First-principles data

formula	method	remark	ES − ET [kJ mol⁻¹]
gaseous Mo((CH3)3CNH)Br3	PW6B95-D3(BJ)//ωB97X-D3(BJ)	the singlet is spin-contaminated, so the true gap may be twice this	27.6